| Formula | System | Functional | Shortest nonbonded distance from O of the adsorbed species to Al of the substrate surface [Å] |
|---|---|---|---|
| Cr(CO)6 adsorbed on fluorinated α-Al2O3(0001), with 15.3 bridging F per nm² | coverage 0.73 per nm², intact | r2SCAN+rVV10 | 3.37 |